{"compound": "bare amorphous Al2O3", "system": "reaction Al(hfac)2* + Hhfac(g) → Al(hfac)3* + H* (on O) at a top Al atom (originally bonded to 3 O), 1.11 nm² cell", "method": "r2SCAN+rVV10", "remark": "not checked against measurements; a state may be metastable; crowded by its periodic images; one patch of a glass that a learned potential made", "reaction energy of the ligand's uptake [eV]": -1.53}